According to HSE06 on r2SCAN+rVV10 geometries, anatase TiO2 with 2 Y for Ti and 1 Mo for Ti in 16 formula units (lowest arrangement found, stress-free, space group P1) (remark: not checked against measurements) has a calculated E_gap of 3.44 eV.
According to HSE06 on r2SCAN+rVV10 geometries, In and Lu co-doped wurtzite AlN (4.17% and 4.17% of cation sites, respectively) (fully relaxed Al44In2Lu2N48 supercell, one special quasi-random structure) (remark: this method missed its lab check) has a calculated E_gap (counting any defect levels) of 5.00 eV.